Q: What does PBEsol give for IrCoNi2Si4 in Pm (in the unit cell of IrPdNi2Si4)?
A: The mean distance to the closest neighbouring atom is 2.335 angstrom and the mean bond length between the Co site and its 10 nearest neighbours is 2.529 angstrom.

Q: What does PBEsol give for YHf$_2$Zr in #25 (uniaxially strained by +3.6% along [001], zero transverse strain)?
A: The mean distance to the closest neighbouring atom is 3.163 angstrom, the distance from hafnium to the closest atom in its first coordination shell is 3.120 angstrom and the distance from Hf to its farthest first-shell neighbor is 3.534 angstrom.

Q: What does PBEsol give for ordered Sr$_{0.5}$Ca$_{0.5}$TiO$_3$ in #121 (shear strain of +4.5% between the [100] and [001] directions)?
A: The mean distance to the closest neighbouring atom is 2.018 angstrom and the distance from Ca to its farthest first-shell neighbor is 2.974 angstrom.

Q: What does PBEsol give for SrCdSn2 in Amm2 (on the lattice of CaCdSn2)?
A: The mean distance to the closest neighbouring atom is 2.976 angstrom and the mean bond length between the Sr site and its 9 nearest neighbours is 3.330 angstrom.

Task: estimate the PBE+D3(BJ) result for cinnabar-type HgO ([1$\bar{1}$00] axis strained uniaxially by +0.75%) (remark: doubtful).
Answer: mean distance to the closest neighbouring atom 2.071 angstrom, distance from oxygen to the closest atom in its first coordination shell 2.071 angstrom and distance from O to its farthest first-shell neighbor 2.071 angstrom

Q: What does PBEsol give for CoZnTe$_2$ in #160 (uniaxially strained by +3% along [1$\bar{1}$00], zero transverse strain)?
A: The mean distance to the closest neighbouring atom is 2.523 angstrom, the distance from tellurium to the closest atom in its first coordination shell is 2.491 angstrom and the distance from Te to its farthest first-shell neighbor is 2.651 angstrom.

Q: What does PBE give for marcasite-type FeSe$_2$ in #58 (uniaxially strained by +2.4% along [010], zero transverse strain) (remark: doubtful)?
A: The mean distance to the closest neighbouring atom is 2.385 angstrom, the distance from iron to the closest atom in its first coordination shell is 2.385 angstrom and the distance from Fe to its farthest first-shell neighbor is 2.410 angstrom.

Task: estimate the PBE result for ordered PtGe$_{0.5}$Si$_{0.5}$ in #31 (ε$_{biax}$ = +1% in the (010) plane, all other strains zero).
Answer: mean distance to the closest neighbouring atom 2.486 angstrom, distance from germanium to the closest atom in its first coordination shell 2.526 angstrom and distance from Ge to its farthest first-shell neighbor 3.021 angstrom